{"formula": "the reaction Ni(CH2CHCH2)(Cp)* → Ni(CH2CHCH2)* + (Cp)* on Al/Ni-terminated NiAl(110) precovered with 2.1 CH3CH(CH2)CH3 per nm²", "case": "0.94 nm² cell", "xc": "r2SCAN+rVV10//rev-vdW-DF2", "remark": "the same calculation in rev-vdW-DF2 missed its lab check on clean surfaces' barriers; DFT didn't follow the whole path", "activation barrier from the adsorbed reactant [eV]": 0.93, "energy of the transition state relative to the gas-phase reactant [eV]": 0.09}
{"formula": "α-Al2O3", "sg": "R-3c", "case": "Ga on Al's site next to La on Al's site, in its lowest form at each charge", "xc": "HSE", "remark": "not checked against measurements", "lowest principal value of the elastic dipole (positive if it expands the crystal) (charge 0) [eV]": 22.0, "middle principal value of the elastic dipole (positive if it expands the crystal) (charge 0) [eV]": 39.7, "highest principal value of the elastic dipole (positive if it expands the crystal) (charge 0) [eV]": 40.2}
{"formula": "surface reaction ZrBr2* → ZrBr* + Br* over ZrSi2(021), Si-terminated, axes c < a < b", "xc": "harmonic transition-state theory on optB88-vdW//rev-vdW-DF2", "remark": "the same calculation in rev-vdW-DF2 missed its lab check on barriers", "log10 of the forward rate constant in s⁻¹ (200 °C)": 4.8, "log10 of the forward rate constant in s⁻¹ (300 °C)": 6.1, "log10 of the forward rate constant in s⁻¹ (400 °C)": 7.1, "log10 of the backward rate constant in s⁻¹ (300 °C, per site at unit coverages)": 6.8}
{"formula": "pristine Ir(111)", "case": "Si atom (in a molecule with no bond to the surface; bonded to N and 3 C; one of 2 alike) of intact adsorbed SiMe3(NHSiMe3), at a coverage of 0.98/nm²", "xc": "RPBE ΔSCF on r2SCAN+rVV10 geometries", "remark": "its lab check passed, but had no case like this; at best metastable, as a reacted form is lower", "core-level Si 2p3/2 binding energy (from the Fermi level, calibrated to one measured line) [eV]": 99.76}
{"formula": "adsorbed N(CH3)2 on the mixed Ru/Si-terminated (110) surface of CsCl-type RuSi with a precoverage of 6.2 C atoms per nm²", "case": "0.97 nm² of surface per periodic cell", "xc": "RPBE//rev-vdW-DF2", "remark": "the same calculation in rev-vdW-DF2 missed its lab check on clean surfaces; the surface itself rearranges; may include a further rebuilding of the surface", "formation energy (against CH4(g), NH3(g) and H2(g)) [eV]": 1.48, "change in adsorption energy from the clean surface (positive if weaker) [eV]": -1.20}
{"formula": "H-terminated 4H-SiC(0001) (one H per surface Si atom)", "case": "etch step (*C)3Si• + PF5(g) → (*C)3SiF + PF4(g) (the dangling bond taking F from PF5), computational cell spanning 0.98 nm² in the surface plane", "xc": "transition-state theory on RPBE//r2SCAN+rVV10", "remark": "r2SCAN+rVV10 missed its lab check on barriers; on the hexagonally stacked one of this polytype's two terraces; semilocal DFT tends to lower or remove radicals' barriers", "log10 of the rate of crossing the barrier in s⁻¹ (from the gas at 1 Torr, per free site, 25 °C)": -10.0, "log10 of the rate of crossing the barrier in s⁻¹ (from the gas at 1 Torr, per free site, 250 °C)": -4.6, "log10 of the rate of crossing the barrier in s⁻¹ (from the gas at 1 Torr, per free site, 600 °C)": -1.4}
{"formula": "electron-attachment-induced cleavage of vapor-phase SeH(NiPr2) into neutral Se(NiPr2) and the atomic hydrogen anion", "xc": "B2GP-PLYP-D3(BJ)//ωB97X-D3(BJ)", "remark": "not checked against measurements", "thermochemical threshold energy at 0 K [eV]": 1.96}
{"formula": "zincblende Ge0.5Si0.5", "case": "niobium-on-germanium substitution (Nb_Ge), ordered approximant, q = -1 defect with 2 unpaired e⁻", "xc": "PBEsol (partly with r2SCAN force constants) + T-matrix", "remark": "not checked against measurements; leaves out scattering by the defect's spin or reorientation; from a small supercell, whose images affect the defect strongly; the real, disordered material conducts heat much less well", "lowest resonant phonon-scattering frequency (sharp or broad, from the scattering phase shifts) [THz]": 2.1}
{"formula": "amorphous In-Ga-O with In:Ga = 1:2", "case": "O atom (bonded to 3 Ga; 2.85 Å from the defect) at an O vacancy holding one H (charge +1; as H on metal; the missing O was bonded to 1 In and 2 Ga; nearest metals Ga at 1.7 Å, In at 2.2 Å, Ga at 2.4 Å, In at 3.2 Å and Ga at 3.6 Å)", "xc": "LAK on r2SCAN geometries", "remark": "such values missed their lab check; a learned potential made the glass", "quadrupole coupling C_Q of ¹⁷O [MHz]": 4.35}
{"formula": "gas-phase reaction Ir(C5Me5)(CO)2 → Ir(CO)2 + C5Me5", "xc": "PBE0-D3(BJ)", "remark": "not checked against measurements; spin-orbit coupling is treated only roughly", "reaction entropy at 298 K and 1 bar [J/(mol K)]": 189}
{"formula": "solid Os3(CO)10H2", "case": "molecular crystal, space group P-1, 2 formula units per primitive cell", "xc": "r2SCAN-D4//rev-vdW-DF2", "remark": "the same calculation in rev-vdW-DF2 missed its lab check on differences between like compounds", "static sublimation energy (no vibrations) [kJ/mol]": 107.1, "sublimation enthalpy at 298 K [kJ/mol]": 102.1, "D4 dispersion part of the static sublimation energy [kJ/mol]": 71.4}
{"formula": "low-density amorphous InGaZnO4 (5.53 g/cm³)", "case": "Zn atom (bonded to 4 O; 2.56 Å from the defect) at an O vacancy with one H 2.2 Å away (charge -1; as H on metal; the missing O was bonded to 2 In and 1 Ga; the metals nearest to the vacant site are In at 1.4 Å, In at 1.9 Å, Ga at 2.9 Å, Zn at 3.0 Å and Ga at 3.1 Å)", "xc": "HSE06 on r2SCAN geometries", "remark": "such values missed their lab check; a learned potential made the glass; it may ionize in a larger cell; metals trap two of the electrons, and in HSE06 such forms are almost never as stable as charge +1", "quadrupole coupling C_Q of ⁶⁷Zn [MHz]": 26.7}